DFT results

compound & case & method & result \\
\hline
gaseous Ti(OtBu)4⁺ & doublet, cation of: tetrakis(tert-butoxo)titanium & ωB97X-D3(BJ) & Hirshfeld partial charge on titanium 0.63 e; least positive Hirshfeld charge on one tert-butoxo ligand -0.02 e; most positive Hirshfeld charge on one tert-butoxo ligand 0.41 e; Hirshfeld atomic spin population of titanium 0.00; lowest Hirshfeld spin population on one tert-butoxo ligand 0.00; highest Hirshfeld spin population on one tert-butoxo ligand 0.95 \\
gaseous Ti(NMe2)3(OSiH3)⁺ & doublet, cation of: tris(dimethylamido)(siloxo)titanium & ωB97X-D3(BJ) & Hirshfeld partial charge on titanium 0.59 e; q_min (Hirshfeld, one NMe2 ligand) 0.06 e; highest charge on one dimethylamino ligand from Hirshfeld population analysis 0.40 e; Hirshfeld fragment charge, OSiH3 -0.15 e; Hirshfeld atomic spin population of titanium -0.06; lowest integrated Hirshfeld spin density on a dimethylamido (NMe2) ligand 0.03 \\